DFT results

Q: What does HISS give for Cs2I4Te (I4/mmm, #139) (remark: without LO-TO splitting)?
A: The highest phonon wavenumber at q = 0 (without LO–TO splitting) is 123 cm⁻¹.

Task: estimate the r2SCAN result for Ba2SrIn2 (P-3m1) (remark: doubtful).
Answer: ab-plane electron-phonon resistivity at 300 K 103.9 μΩ cm, 300 K lattice-scattering resistivity along c 132.1 μΩ cm, electron-phonon coupling parameter 0.324 and electron mean free path λ (300 K) 5.234 nm

Task: estimate the PBEsol result for CoNiAs (P4/nmm).
Answer: V/N 12.0 Å³ per atom

Q: What does PBEsol give for SSe3Sr4 (R-3m, #166)?
A: The min. optical phonon freq. at Γ (imag. as negative) is 62.86 cm⁻¹, the average high-frequency dielectric constant is 5.268, the direction-averaged n(0) is 2.295 and the ne − no is -0.003.

Task: estimate the HSE12s+SOC result for In2GaBi3 (Cm).
Answer: V/N 29.1 Å³ per atom

Task: estimate the PET-MAD-S 1.6 (machine-learned potential) result for As3BiGa4 (P-43m, #215).
Answer: Tr(κL)/3 at 300 K 14.86 W m-1 K-1 and lattice thermal conductivity (κxx + κyy + κzz)/3 at 300 K with one isotope per element 15.05 W m-1 K-1

Q: What does vdW-DF2 give for AgCo3Ru2 (P4/mmm, #123)?
A: The net magnetization is 0.59 Bohr magnetons per atom.

Task: estimate the r2SCAN result for AgI6InNaY (R3, #146) (-2% equibiaxial strain in (0001)).
Answer: V/N 39.3 Å³ per atom

Q: What does HSE12s give for AuZn (Pmma, #51)?
A: The DOS within ~0.4 eV of EF is 0.190 states/eV per atom.

Task: estimate the r2SCAN result for CaIr4Y (F-43m, #216) (+3% (001) biaxial strain, out-of-plane dimension fixed).
Answer: min. optical phonon freq. at Γ (imag. as negative) 32.40 cm⁻¹

Task: estimate the r2SCAN result for BiCa2O6Sc (R3, #146) (remark: doubtful).
Answer: me* 0.91 m_e

Q: What does N12 give for Al2InN6Sc3 (Pmmm, #47)?
A: The V/N is 10.4 Å³ per atom.

In the lab, unstrained AlN (P63mc) shows an electron mobility of 426 cm²/(V s) and a hole mobility of 14 cm²/(V s) (298 K).
Q: What does PBEsol on HSE06 bands+SOC give for rock-salt aluminum nitride (+1% equibiaxial strain in (001))?
A: The direction-averaged μe at 300 K is 771.9 cm²/(V s), the directionally averaged electron mobility in the plane of the applied strain at T = 300 K is 859.9 cm²/(V s), the electron mobility perpendicular to the strained plane at 300 K is 595.9 cm²/(V s), the one-third of the trace of the hole mobility tensor at 300 K is 99.23 cm²/(V s), the mean in-plane hole mobility at 300 K (plane of strain) is 100.4 cm²/(V s) and the 300 K hole mobility in the direction normal to the strained plane is 96.94 cm²/(V s).

Task: estimate the SCAN result for PdV2 (P4/nmm, #129) (at 2 gigapascals).
Answer: DOS within ~0.2 eV of EF 0.865 states/eV per atom

Task: estimate the HSE06 result for Hg3MgS4 (P3m1, #156) ([1-100], [0001] shear strain component = +2.25%).
Answer: min. optical phonon freq. at Γ (imag. as negative) 24.34 cm⁻¹

Task: estimate the PET-MAD-S 1.6 (machine-learned potential) result for Mo3V (Immm, #71).
Answer: V/N 15.0 Å³ per atom

Q: What does r2SCAN give for Al3PAs2 (Imm2)?
A: The directional harmonic mean hole mass ⟨1/mh*⟩⁻¹ is 0.299 m_e, the GH is 47.48 GPa, the Young's modulus (Voigt–Reuss–Hill average) is 119.2 GPa, the Poisson's ratio (Voigt–Reuss–Hill average) is 0.255 and the calculated Vickers hardness (empirical relation) is 7.169 GPa.

Task: estimate the r2SCAN result for CoCu10Ni (I4/mmm, #139) (lattice fixed to that of Ir10CoNi) (remark: doubtful: the result may have an error that comes from the set-up or the analysis).
Answer: min. optical phonon freq. at Γ (imag. as negative) -212.6 cm⁻¹

Q: What does PBEsol give for Cd5S2Te3 (I-4m2, #119) (remark: without LO-TO splitting)?
A: The highest phonon wavenumber at q = 0 (without LO–TO splitting) is 257 cm⁻¹.

Q: What does PBEsol give for AcClSe (F-43m, #216)?
A: The static εr is 12.6.

Task: estimate the r2SCAN result for Cs2AgRhF6 (Fm-3m).
Answer: static εr 6.7

Q: What does MACE-MPA-0 (machine-learned potential) give for InY2Zn (P4/mmm, #123) (-2.4% axial strain in the [001] direction)?
A: The min. optical phonon freq. at Γ (imag. as negative) is 93.23 cm⁻¹.

Task: estimate the PBEsol result for NiPdV8 (Cmmm, #65).
Answer: formation energy from the elements -0.06 eV per atom

Q: What does PBEsol give for Er2InLa (P4/mmm, #123)?
A: The largest on-site spin moment is 2.464 Bohr magnetons.